Calculated properties

When gaseous Ag(NH3) (name: amminesilver) is calculated with ωB97M-V//ωB97X-D3(BJ) (remark: not checked against measurements), the first vertical ionization energy is 5.80 eV, the adiabatic ionisation potential (AIP) is 5.66 eV, the vertical first electron affinity is 0.41 eV, the AEA (anion consists of loosely bound fragments) is 1.07 eV and the vertical detachment energy of the anion (weakly bound fragments) is 1.31 eV. We ran B2GP-PLYP-D3(BJ)//ωB97X-D3(BJ) on gaseous MgCpH (name: (cyclopentadienyl)hydridomagnesium) (remark: not checked against measurements) and found that its first vertical ionization energy is 9.00 eV and its adiabatic ionisation potential (AIP) is 8.54 eV. We ran PBE0-D3(BJ)//ωB97X-D3(BJ) on gaseous BF2Cl (name: chlorodifluoroborane) and found that its first vertical ionization energy is 12.79 eV and its adiabatic ionisation potential (AIP) is 12.40 eV. When gaseous BH(NH3) (name: amminehydridoboron) is calculated with B2GP-PLYP-D3(BJ)//ωB97X-D3(BJ) (remark: not checked against measurements; a ground state's spin is unsure), the first vertical ionization energy is 6.39 eV and the adiabatic ionisation potential (AIP) is 6.02 eV. When gaseous CuF (name: copper monofluoride) is calculated with CCSD(T)//ωB97X-D3(BJ), the first vertical ionization energy is 10.68 eV. When gaseous Cu(acac)(OH2) (name: (acetylacetonato)(aqua)copper) is calculated with ωB97M-V//ωB97X-D3(BJ) (remark: not checked against measurements; the double hybrid and the other functionals disagree), the first vertical ionization energy is 7.41 eV. We ran ωB97M-V//ωB97X-D3(BJ) on gaseous MoCl4 (name: molybdenum tetrachloride) (remark: not checked against measurements) and found that its first vertical ionization energy is 9.15 eV, its adiabatic ionisation potential (AIP) is 8.97 eV, its vertical first electron affinity is 2.05 eV, its adiabatic EA is 2.92 eV and its anion vertical electron detachment energy (VEDE) is 3.54 eV. We ran CCSD(T)//ωB97X-D3(BJ) on gaseous AlCl2(OH2) (name: aquadichloroaluminium) (remark: not checked against measurements) and found that its first vertical ionization energy is 7.77 eV, its adiabatic ionisation potential (AIP) is 6.27 eV, its vertical first electron affinity is 1.02 eV, its AEA (anion consists of loosely bound fragments) is 1.96 eV and its vertical detachment energy of the anion (weakly bound fragments) is 3.33 eV. When gaseous Co(MeCp)(CO)2 (name: dicarbonyl(methylcyclopentadienyl)cobalt) is calculated with PBE0-D3(BJ)//ωB97X-D3(BJ) (remark: the double hybrid and the other functionals disagree), the first vertical ionization energy is 7.28 eV and the adiabatic ionisation potential (AIP) is 6.87 eV. We ran B2GP-PLYP-D3(BJ)//ωB97X-D3(BJ) on gaseous B(OMe) (name: methoxoboron) (remark: not checked against measurements) and found that its first vertical ionization energy is 9.15 eV and its adiabatic ionisation potential (AIP) is 8.82 eV. When gaseous Nb(NtBu)Cl3 (name: (tert-butylimido)trichloroniobium) is calculated with PBE0-D3(BJ)//ωB97X-D3(BJ) (remark: not checked against measurements), the first vertical ionization energy is 9.65 eV, the adiabatic ionisation potential (AIP) is 9.14 eV, the vertical first electron affinity is 1.07 eV, the adiabatic EA is 1.60 eV and the anion vertical electron detachment energy (VEDE) is 2.10 eV. We ran r2SCAN-D4//ωB97X-D3(BJ) on gaseous RhCl(CO) (name: carbonylchlororhodium) (remark: not checked against measurements; a ground state's spin is unsure) and found that its first vertical ionization energy is 9.61 eV, its vertical first electron affinity is 2.56 eV and its adiabatic EA is 2.78 eV. When gaseous TaMe2 (name: dimethyltantalum) is calculated with ωB97M-V//ωB97X-D3(BJ) (remark: not checked against measurements), the first vertical ionization energy is 6.80 eV, the adiabatic ionisation potential (AIP) is 6.65 eV and the vertical first electron affinity is 0.33 eV. We ran PBE0-D3(BJ)//ωB97X-D3(BJ) on gaseous SiCl2(NMe2)2 (name: dichlorobis(dimethylamino)silane) (remark: not checked against measurements) and found that its first vertical ionization energy is 8.44 eV and its adiabatic ionisation potential (AIP) is 7.77 eV. We ran B2GP-PLYP-D3(BJ)//ωB97X-D3(BJ) on gaseous TaMe (name: methyltantalum) (remark: not checked against measurements) and found that its first vertical ionization energy is 6.89 eV, its adiabatic ionisation potential (AIP) is 6.88 eV, its vertical first electron affinity is 0.36 eV, its adiabatic EA is 0.44 eV and its anion vertical electron detachment energy (VEDE) is 0.51 eV. When gaseous PH (name: phosphorus monohydride) is calculated with ωB97M-V//ωB97X-D3(BJ) (remark: not checked against measurements), the first vertical ionization energy is 9.96 eV, the adiabatic ionisation potential (AIP) is 9.96 eV, the vertical first electron affinity is 1.01 eV, the adiabatic EA is 1.02 eV and the anion vertical electron detachment energy (VEDE) is 1.02 eV.